## TiNF in Pmmn, Al on Ti's site
derived from HSE06 and from a hydrogen-like model (on r2SCAN+rVV10's band mass) results
energy distance of the dopant acceptor level from the valence or conduction band edge, whichever is closer: 0.00 eV